Calculated properties

HSE run on monoclinic ZrO2 of space group P21/c doped with Y (3.12% of cation sites) and Ga (3.12% of cation sites), compensated by vacancies on 1.56% of O sites, fully relaxed Zr30YGaO63 supercell, one special quasi-random structure finished: mean static permittivity (at fixed strain) = 19.2, lowest principal static permittivity (at fixed strain) = 16.8, middle principal static permittivity (at fixed strain) = 19.6, highest principal static permittivity (at fixed strain) = 21.0